DFT results

V₃Al (P4/mmm) by optB88-vdW → electronic DOS in a window of about ±0.2 eV centered on the Fermi energy 0.757 states/eV per atom, average band velocity magnitude at E_F 2.702 10⁵ m/s
Nb8Au (I4/mmm), -1% biaxial strain in the (001) plane by r²SCAN+SOC → electronic DOS in a window of about ±0.2 eV centered on the Fermi energy 0.849 states/eV per atom
uranium dibismuthide (P4/nmm) by r2SCAN (remark: not the ground state) → electronic DOS in a window of about ±0.2 eV centered on the Fermi energy 1.475 states/eV per atom, spin polarization near the Fermi level 61.36 %, largest on-site spin moment 2.439 μ_B [experiment: ordered moment = 2.1 μB (for U, 80 K)]
Ta2NbRu3 (P4/mmm), at 20 GPa by LDA → electronic DOS in a window of about ±0.2 eV centered on the Fermi energy 0.779 states/eV per atom
UNiP₂ (P4/nmm) by r2SCAN → electronic DOS in a window of about ±0.2 eV centered on the Fermi energy 0.803 states/eV per atom, spin polarization near the Fermi level 72.65 %, largest on-site spin moment 2.111 μ_B
Mg₅Lu (P4/mmm) by PBEsol → electronic DOS in a window of about ±0.2 eV centered on the Fermi energy 0.488 states/eV per atom
CaLaIrZn (Amm2), -2.25% [001] uniaxial strain, lateral dimensions fixed by HSE06 → electronic DOS in a window of about ±0.2 eV centered on the Fermi energy 0.508 states/eV per atom, average band velocity magnitude at E_F 4.297 10⁵ m/s, E_strained − E_unstrained 3.194 meV atom⁻¹, uniaxial normal stress (compression negative) -1.872 GPa
SrMg₂InGe (I4mm), pressurized to 1.5 GPa by r2SCAN → electronic DOS in a window of about ±0.2 eV centered on the Fermi energy 0.234 states/eV per atom
VHf₂SeS₅ (Cm), pressurized to 3 GPa by r²SCAN+rVV10 → electronic DOS in a window of about ±0.2 eV centered on the Fermi energy 0.355 states/eV per atom, spin polarization near the Fermi level 87.26 %, largest on-site spin moment 1.254 μ_B
SrMgAg₂In₂ (P-3m1), (0001) plane strained biaxially by +1% by WC → electronic DOS in a window of about ±0.2 eV centered on the Fermi energy 0.435 states/eV per atom
NbSn₂S₆ (C2/m), [001] axis strained uniaxially by -1.5% by r²SCAN+D3(BJ) → electronic DOS in a window of about ±0.2 eV centered on the Fermi energy 0.207 states/eV per atom, E_strained − E_unstrained 0.627 meV atom⁻¹, uniaxial normal stress (compression negative) -0.510 GPa
Ni₅PtSi₃ (Amm2) by r²SCAN+rVV10 → electronic DOS in a window of about ±0.2 eV centered on the Fermi energy 0.236 states/eV per atom
Mg₂NiCu₃ (R-3m) by r2SCAN → electronic DOS in a window of about ±0.2 eV centered on the Fermi energy 0.337 states/eV per atom
LaPt4Ag (F-43m) by PBEsol+SOC → electronic DOS in a window of about ±0.2 eV centered on the Fermi energy 0.744 states/eV per atom
L12 Fe₃Ga, [111] axis strained uniaxially by +1.5% by PBEsol → electronic DOS in a window of about ±0.2 eV centered on the Fermi energy 0.554 states/eV per atom, average band velocity magnitude at E_F 2.658 10⁵ m/s, spin polarization near the Fermi level -9.76 %, largest on-site spin moment 2.321 μ_B, E_strained − E_unstrained 2.356 meV atom⁻¹, uniaxial normal stress (compression negative) 4.690 GPa [experiment: unstrained Fe3Ga (Fm-3m): ordered moment = 1.5 μB (for Fe, 298 K, site A)]
Ti₅Mo₄ (P-3m1), (10-10) plane strained biaxially by -2.4% by MS-B86bl → electronic DOS in a window of about ±0.2 eV centered on the Fermi energy 1.116 states/eV per atom